* adsorbate-free W (110) facet, surface W atom (bonded to H and 10 W; level with the adsorbate-free surface's top heavy atom; one of 3 alike) beside reacted H2 (split into 2 × H (on W)), surface coverage 0.88 nm⁻²: r²SCAN on r²SCAN+rVV10 geometries (remark: other products may be lower) Bader charge of W (ground state) 0.09 e, Bader charge of W (with the core hole, counting its charge) -0.49 e, range of the initial-state W 4f7/2 shifts over the like atoms (highest less lowest) 0.05 eV